calcium diiodide, ultrathin sheet by HSE06@PBE => electron affinity 2.20 eV
lead(II) selenite, ultrathin sheet, +1.5% biaxial strain in its plane by PBE0@PBE => electron affinity 1.61 eV
GaSbSe3, sheet by LDA (remark: doubtful) => electron affinity 5.13 eV
WMoS4, sheet by r2SCAN => electron affinity 4.25 eV
CdBr2, sheet by r2SCAN => electron affinity 3.66 eV
Ga4TeSeS2, sheet by PBEsol (remark: doubtful) => electron affinity 4.19 eV
SnSb2Te4, sheet, +0.8% biaxial strain in its plane by r2SCAN => electron affinity 4.37 eV
WSSe, ultrathin sheet, -1.6% biaxial strain in its plane by r2SCAN (remark: doubtful) => electron affinity 3.99 eV
MoSSe, ultrathin sheet, +1.6% uniaxial strain in its plane, at right angles to a shortest lattice vector, other dimensions held by HSE06@PBE (remark: doubtful) => electron affinity 3.98 eV
HfSSe, ultrathin sheet, +0.8% biaxial strain in its plane by PW91 (remark: doubtful) => electron affinity 5.03 eV
InBCO, ultrathin sheet by HSE06 (remark: doubtful) => electron affinity 6.17 eV
PtS2, sheet by PBE => electron affinity 4.59 eV